DFT results

Within HSE06@PBE, tetragonal BAl2PAs2 (I-4m2) is found to have a theoretical E_g^dir of 1.767 eV.
monoclinic PbZr2GeS6Se2 (Cm) was studied in PBEsol0, where its theoretical E_g^dir equals 1.916 eV.